First-principles data

compound, space group, case, functional, remark, result
Sb3SeS3, "P-1, triclinic", p-type transport, HSE06 + SOC, -, Seebeck coefficient S at T = 900 K and doping concentration 1e+18 cm⁻³ -4 uV/K; Seebeck coefficient S at T = 900 K and doping concentration 1e+19 cm⁻³ -4 uV/K; Seebeck coefficient S at T = 900 K and doping concentration 1e+20 cm⁻³ -5 uV/K; Seebeck coefficient S at T = 900 K and doping concentration 1e+21 cm⁻³ -12 uV/K
brownmillerite Ca2Al2O5, -, conduction-band electrons, HSE06 + SOC, -, Seebeck coefficient S at T = 900 K and doping concentration 1e+18 cm⁻³ -541 uV/K; Seebeck coefficient S at T = 900 K and doping concentration 1e+19 cm⁻³ -344 uV/K; Seebeck coefficient S at T = 900 K and doping concentration 1e+20 cm⁻³ -162 uV/K
Ba2Sc2O5, P4/mmm, holes, r²SCAN + SOC, -, Seebeck coefficient S at T = 900 K and doping concentration 1e+18 cm⁻³ 766 uV/K; Seebeck coefficient S at T = 900 K and doping concentration 1e+19 cm⁻³ 568 uV/K; Seebeck coefficient S at T = 900 K and doping concentration 1e+20 cm⁻³ 371 uV/K; Seebeck coefficient S at T = 900 K and doping concentration 1e+21 cm⁻³ 188 uV/K
Mg2TiTa2N6, "C2/m, monoclinic", p-type transport, HSE06 + SOC, -, Seebeck coefficient S at T = 900 K and doping concentration 1e+18 cm⁻³ 699 uV/K; Seebeck coefficient S at T = 900 K and doping concentration 1e+19 cm⁻³ 501 uV/K; Seebeck coefficient S at T = 900 K and doping concentration 1e+20 cm⁻³ 312 uV/K; Seebeck coefficient S at T = 900 K and doping concentration 1e+21 cm⁻³ 153 uV/K
Cu2HgGeTe2Se2, "C2, monoclinic", conduction-band electrons, r²SCAN + SOC, "The undoped crystal's own electrons and holes change the coefficient by 10 μV/K or more up to 10¹⁹ per cm³ at 300 K, up to 10¹⁹ at 600 K and up to 10²⁰ at 900 K, and the second set's often at heavier doping and lower temperature too. Those values hang on the overlap, and on giving electrons and holes the same relaxation time. r2SCAN can close a real gap. HSE06 gives these bands a gap of 0.34 eV", Seebeck coefficient S at T = 900 K and doping concentration 1e+18 cm⁻³ -63 uV/K; Seebeck coefficient S at T = 900 K and doping concentration 1e+19 cm⁻³ -74 uV/K; Seebeck coefficient S at T = 900 K and doping concentration 1e+20 cm⁻³ -113 uV/K
Ba3WO6, P-1, holes, r²SCAN + SOC, -, Seebeck coefficient S at T = 900 K and doping concentration 1e+18 cm⁻³ 810 uV/K; Seebeck coefficient S at T = 900 K and doping concentration 1e+19 cm⁻³ 612 uV/K; Seebeck coefficient S at T = 900 K and doping concentration 1e+20 cm⁻³ 414 uV/K; Seebeck coefficient S at T = 900 K and doping concentration 1e+21 cm⁻³ 216 uV/K
TaMoN, P4/nmm, electrons, HSE06 + SOC, -, Seebeck coefficient S at T = 900 K and doping concentration 1e+18 cm⁻³ 9 uV/K; Seebeck coefficient S at T = 900 K and doping concentration 1e+19 cm⁻³ 9 uV/K; Seebeck coefficient S at T = 900 K and doping concentration 1e+20 cm⁻³ 9 uV/K; Seebeck coefficient S at T = 900 K and doping concentration 1e+21 cm⁻³ 13 uV/K
BaCa6V4O17, R-3m, holes, HSE06 + SOC, "The holes are so heavy that they may hop rather than move in bands, which the calculation assumes", Seebeck coefficient S at T = 900 K and doping concentration 1e+18 cm⁻³ 794 uV/K; Seebeck coefficient S at T = 900 K and doping concentration 1e+19 cm⁻³ 596 uV/K; Seebeck coefficient S at T = 900 K and doping concentration 1e+20 cm⁻³ 397 uV/K; Seebeck coefficient S at T = 900 K and doping concentration 1e+21 cm⁻³ 192 uV/K
Cu2ZnSnTe2Se2, C2, electrons, r²SCAN + SOC, "The undoped crystal's own electrons and holes change the coefficient by 10 μV/K or more up to 10¹⁹ per cm³ at 300 K, up to 10¹⁹ at 600 K and up to 10²⁰ at 900 K, and the second set's often at heavier doping and lower temperature too. Those values hang on the gap, and on giving electrons and holes the same relaxation time. r2SCAN usually makes a gap too narrow. HSE06 gives these bands a gap of 0.50 eV", Seebeck coefficient S at T = 900 K and doping concentration 1e+18 cm⁻³ -52 uV/K; Seebeck coefficient S at T = 900 K and doping concentration 1e+19 cm⁻³ -66 uV/K; Seebeck coefficient S at T = 900 K and doping concentration 1e+20 cm⁻³ -126 uV/K; Seebeck coefficient S at T = 900 K and doping concentration 1e+21 cm⁻³ -66 uV/K
Zn3(AsO4)2, P21/c, electrons, r²SCAN + SOC, -, Seebeck coefficient S at T = 900 K and doping concentration 1e+18 cm⁻³ -505 uV/K; Seebeck coefficient S at T = 900 K and doping concentration 1e+19 cm⁻³ -309 uV/K; Seebeck coefficient S at T = 900 K and doping concentration 1e+20 cm⁻³ -134 uV/K
BeZnGe2As4, "I-42m, tetragonal", p-type transport, HSE06 + SOC, -, Seebeck coefficient S at T = 900 K and doping concentration 1e+18 cm⁻³ -73 uV/K; Seebeck coefficient S at T = 900 K and doping concentration 1e+19 cm⁻³ 288 uV/K; Seebeck coefficient S at T = 900 K and doping concentration 1e+20 cm⁻³ 233 uV/K; Seebeck coefficient S at T = 900 K and doping concentration 1e+21 cm⁻³ 100 uV/K
Ba3SrO4, Pm-3m, holes, r²SCAN + SOC, -, Seebeck coefficient S at T = 900 K and doping concentration 1e+18 cm⁻³ 818 uV/K; Seebeck coefficient S at T = 900 K and doping concentration 1e+19 cm⁻³ 620 uV/K; Seebeck coefficient S at T = 900 K and doping concentration 1e+20 cm⁻³ 423 uV/K; Seebeck coefficient S at T = 900 K and doping concentration 1e+21 cm⁻³ 234 uV/K
CsTa(PO4)2, "C2/m, monoclinic", p-type transport, r²SCAN + SOC, "The holes are so heavy that they may hop rather than move in bands, which the calculation assumes", Seebeck coefficient S at T = 900 K and doping concentration 1e+18 cm⁻³ 834 uV/K; Seebeck coefficient S at T = 900 K and doping concentration 1e+19 cm⁻³ 635 uV/K; Seebeck coefficient S at T = 900 K and doping concentration 1e+20 cm⁻³ 437 uV/K; Seebeck coefficient S at T = 900 K and doping concentration 1e+21 cm⁻³ 241 uV/K
stibnite Sb2S3, Pnma, holes, r²SCAN + SOC, -, Seebeck coefficient S at T = 900 K and doping concentration 1e+18 cm⁻³ 745 uV/K; Seebeck coefficient S at T = 900 K and doping concentration 1e+19 cm⁻³ 552 uV/K; Seebeck coefficient S at T = 900 K and doping concentration 1e+20 cm⁻³ 356 uV/K; Seebeck coefficient S at T = 900 K and doping concentration 1e+21 cm⁻³ 174 uV/K
ordered W0.75Mo0.25Se1.5S0.5, "P3m1, trigonal", p-type transport, HSE06 + SOC, -, Seebeck coefficient S at T = 900 K and doping concentration 1e+18 cm⁻³ 266 uV/K; Seebeck coefficient S at T = 900 K and doping concentration 1e+19 cm⁻³ 405 uV/K; Seebeck coefficient S at T = 900 K and doping concentration 1e+20 cm⁻³ 222 uV/K; Seebeck coefficient S at T = 900 K and doping concentration 1e+21 cm⁻³ 84 uV/K
Ba(BF4)F, Pmn21, holes, HSE06 + SOC, "The holes are so heavy that they may hop rather than move in bands, which the calculation assumes", Seebeck coefficient S at T = 900 K and doping concentration 1e+18 cm⁻³ 884 uV/K; Seebeck coefficient S at T = 900 K and doping concentration 1e+19 cm⁻³ 686 uV/K; Seebeck coefficient S at T = 900 K and doping concentration 1e+20 cm⁻³ 488 uV/K; Seebeck coefficient S at T = 900 K and doping concentration 1e+21 cm⁻³ 288 uV/K
Ga3AlO6, P-1, holes, r²SCAN + SOC, -, Seebeck coefficient S at T = 900 K and doping concentration 1e+18 cm⁻³ 838 uV/K; Seebeck coefficient S at T = 900 K and doping concentration 1e+19 cm⁻³ 639 uV/K; Seebeck coefficient S at T = 900 K and doping concentration 1e+20 cm⁻³ 441 uV/K; Seebeck coefficient S at T = 900 K and doping concentration 1e+21 cm⁻³ 242 uV/K
BiAsTe3, "P2_1/m, monoclinic", conduction-band electrons, HSE06 + SOC, -, Seebeck coefficient S at T = 900 K and doping concentration 1e+18 cm⁻³ -91 uV/K; Seebeck coefficient S at T = 900 K and doping concentration 1e+19 cm⁻³ -144 uV/K; Seebeck coefficient S at T = 900 K and doping concentration 1e+20 cm⁻³ -210 uV/K; Seebeck coefficient S at T = 900 K and doping concentration 1e+21 cm⁻³ -59 uV/K
InGa2N3, Cmc21, electrons, HSE06 + SOC, -, Seebeck coefficient S at T = 900 K and doping concentration 1e+18 cm⁻³ -410 uV/K; Seebeck coefficient S at T = 900 K and doping concentration 1e+19 cm⁻³ -220 uV/K; Seebeck coefficient S at T = 900 K and doping concentration 1e+20 cm⁻³ -78 uV/K
Cu3SbS4, "Pmn2_1, orthorhombic", p-type transport, r²SCAN + SOC, "The undoped crystal's own electrons and holes change the coefficient by 10 μV/K or more up to 10²⁰ per cm³ at 300 K, up to 10²⁰ at 600 K and up to 10²¹ at 900 K, and the second set's often at heavier doping and lower temperature too. Those values, of which some even have their sign reversed, hang on the gap, and on giving electrons and holes the same relaxation time. r2SCAN usually makes a gap too narrow. HSE06 gives these bands a gap of 0.49 eV", Seebeck coefficient S at T = 900 K and doping concentration 1e+18 cm⁻³ -6 uV/K; Seebeck coefficient S at T = 900 K and doping concentration 1e+19 cm⁻³ -3 uV/K; Seebeck coefficient S at T = 900 K and doping concentration 1e+20 cm⁻³ 34 uV/K; Seebeck coefficient S at T = 900 K and doping concentration 1e+21 cm⁻³ 133 uV/K
C5H5Cs, "Pnma, orthorhombic", conduction-band electrons, HSE06 + SOC, -, Seebeck coefficient S at T = 900 K and doping concentration 1e+18 cm⁻³ -734 uV/K; Seebeck coefficient S at T = 900 K and doping concentration 1e+19 cm⁻³ -536 uV/K; Seebeck coefficient S at T = 900 K and doping concentration 1e+20 cm⁻³ -339 uV/K; Seebeck coefficient S at T = 900 K and doping concentration 1e+21 cm⁻³ -152 uV/K
BaAg2SiTe3S, "Cm, monoclinic", p-type transport, r²SCAN + SOC, "The undoped crystal's own electrons and holes change the coefficient by 10 μV/K or more up to 10¹⁸ per cm³ at 900 K, and the second set's often at heavier doping and lower temperature too. Those values hang on the gap, and on giving electrons and holes the same relaxation time. r2SCAN usually makes a gap too narrow. HSE06 gives these bands a gap of 1.28 eV", Seebeck coefficient S at T = 900 K and doping concentration 1e+18 cm⁻³ 491 uV/K; Seebeck coefficient S at T = 900 K and doping concentration 1e+19 cm⁻³ 352 uV/K; Seebeck coefficient S at T = 900 K and doping concentration 1e+20 cm⁻³ 179 uV/K; Seebeck coefficient S at T = 900 K and doping concentration 1e+21 cm⁻³ 87 uV/K
CuAu-ordered GaAs0.5P0.5, "P-4m2, tetragonal", conduction-band electrons, HSE06 + SOC, -, Seebeck coefficient S at T = 900 K and doping concentration 1e+18 cm⁻³ -650 uV/K; Seebeck coefficient S at T = 900 K and doping concentration 1e+19 cm⁻³ -455 uV/K; Seebeck coefficient S at T = 900 K and doping concentration 1e+20 cm⁻³ -276 uV/K; Seebeck coefficient S at T = 900 K and doping concentration 1e+21 cm⁻³ -130 uV/K
AlTaO4, "Pnc2, orthorhombic", conduction-band electrons, HSE06 + SOC, -, Seebeck coefficient S at T = 900 K and doping concentration 1e+18 cm⁻³ -858 uV/K; Seebeck coefficient S at T = 900 K and doping concentration 1e+19 cm⁻³ -660 uV/K; Seebeck coefficient S at T = 900 K and doping concentration 1e+20 cm⁻³ -462 uV/K; Seebeck coefficient S at T = 900 K and doping concentration 1e+21 cm⁻³ -263 uV/K
Ca2TiSnSi2O10, P-1, holes, HSE06 + SOC, -, Seebeck coefficient S at T = 900 K and doping concentration 1e+18 cm⁻³ 827 uV/K; Seebeck coefficient S at T = 900 K and doping concentration 1e+19 cm⁻³ 629 uV/K; Seebeck coefficient S at T = 900 K and doping concentration 1e+20 cm⁻³ 430 uV/K; Seebeck coefficient S at T = 900 K and doping concentration 1e+21 cm⁻³ 232 uV/K
BaTaO2N, "P4/mmm, tetragonal", p-type transport, HSE06 + SOC, -, Seebeck coefficient S at T = 900 K and doping concentration 1e+18 cm⁻³ 755 uV/K; Seebeck coefficient S at T = 900 K and doping concentration 1e+19 cm⁻³ 558 uV/K; Seebeck coefficient S at T = 900 K and doping concentration 1e+20 cm⁻³ 368 uV/K; Seebeck coefficient S at T = 900 K and doping concentration 1e+21 cm⁻³ 208 uV/K
LiBrO4·3H2O, "P6_3mc, hexagonal", conduction-band electrons, HSE06 + SOC, -, Seebeck coefficient S at T = 900 K and doping concentration 1e+18 cm⁻³ -615 uV/K; Seebeck coefficient S at T = 900 K and doping concentration 1e+19 cm⁻³ -417 uV/K; Seebeck coefficient S at T = 900 K and doping concentration 1e+20 cm⁻³ -225 uV/K; Seebeck coefficient S at T = 900 K and doping concentration 1e+21 cm⁻³ -68 uV/K
Ca2NbO3N, Cmc21, holes, HSE06 + SOC, -, Seebeck coefficient S at T = 900 K and doping concentration 1e+18 cm⁻³ 867 uV/K; Seebeck coefficient S at T = 900 K and doping concentration 1e+19 cm⁻³ 669 uV/K; Seebeck coefficient S at T = 900 K and doping concentration 1e+20 cm⁻³ 470 uV/K; Seebeck coefficient S at T = 900 K and doping concentration 1e+21 cm⁻³ 271 uV/K
K3Ag3As2, "R-3m, rhombohedral", conduction-band electrons, r²SCAN + SOC, -, Seebeck coefficient S at T = 900 K and doping concentration 1e+18 cm⁻³ -591 uV/K; Seebeck coefficient S at T = 900 K and doping concentration 1e+19 cm⁻³ -397 uV/K; Seebeck coefficient S at T = 900 K and doping concentration 1e+20 cm⁻³ -225 uV/K; Seebeck coefficient S at T = 900 K and doping concentration 1e+21 cm⁻³ -98 uV/K
Ag2Ti4O9, C2/m, holes, HSE06 + SOC, -, Seebeck coefficient S at T = 900 K and doping concentration 1e+18 cm⁻³ 757 uV/K; Seebeck coefficient S at T = 900 K and doping concentration 1e+19 cm⁻³ 559 uV/K; Seebeck coefficient S at T = 900 K and doping concentration 1e+20 cm⁻³ 360 uV/K; Seebeck coefficient S at T = 900 K and doping concentration 1e+21 cm⁻³ 154 uV/K
Ba2Ga2SiO7, "P2_1, monoclinic", conduction-band electrons, r²SCAN + SOC, -, Seebeck coefficient S at T = 900 K and doping concentration 1e+18 cm⁻³ -525 uV/K; Seebeck coefficient S at T = 900 K and doping concentration 1e+19 cm⁻³ -329 uV/K; Seebeck coefficient S at T = 900 K and doping concentration 1e+20 cm⁻³ -149 uV/K
Cu2ScGaO4, P-3m1, electrons, r²SCAN + SOC, -, Seebeck coefficient S at T = 900 K and doping concentration 1e+18 cm⁻³ -548 uV/K; Seebeck coefficient S at T = 900 K and doping concentration 1e+19 cm⁻³ -353 uV/K; Seebeck coefficient S at T = 900 K and doping concentration 1e+20 cm⁻³ -168 uV/K